According to r2SCAN meta-GGA, silver tantalum niobium oxide (Ag2TaNbO6) (P21/c, #14) has a density of 7.99 g/cm³, an energy above competing phases of 10 meV/atom and a cohesive energy of 5.87 eV/atom.

According to r2SCAN meta-GGA, SrTeO3 (strontium tellurite) (P21/c, #14) has a density of 5.03 g/cm³ and a cohesive energy of 4.61 eV/atom. In the lab, SrTeO3 (phase not stated) shows a density of 4.82 g/cm³.

According to r2SCAN meta-GGA, strontium platinum hydride (SrPtH4) (P4/mmm, #123) has a density of 6.13 g/cm³ and an energy above competing phases of 169 meV/atom.

At the r2SCAN meta-GGA level, PdPS (palladium phosphide sulfide) (P213, #198) shows a density of 5.61 g/cm³, an energy above competing phases of 81 meV/atom, a cohesive energy of 3.91 eV/atom and a states at Fermi level of 0.34 per eV per atom. Measurements on PdPS (Pbcn) find a density of 5.13 g/cm³ (single crystal, directly measured).

According to r2SCAN+rVV10, SrCaIBr3 (P21, #4) has a density of 4.21 g/cm³, an energy above competing phases of 24 meV/atom and a cohesive energy of 3.91 eV/atom.

According to r2SCAN+rVV10, cesium lutetium zinc telluride (CsLuZnTe3) (Cmcm, #63) has a density of 6.03 g/cm³, an energy above competing phases of -25 meV/atom and a cohesive energy of 3.68 eV/atom.

According to r2SCAN meta-GGA, cubic double perovskite Sr2CrMoO6 has a density of 5.83 g/cm³, a cohesive energy of 5.75 eV/atom and a states at Fermi level of 0.21 per eV per atom.

At the r2SCAN meta-GGA level, niobium beryllium boride (NbBeB) (I41md, #109) shows a density of 6.20 g/cm³, an energy above competing phases of -77 meV/atom, a cohesive energy of 6.18 eV/atom and a states at Fermi level of 0.06 per eV per atom.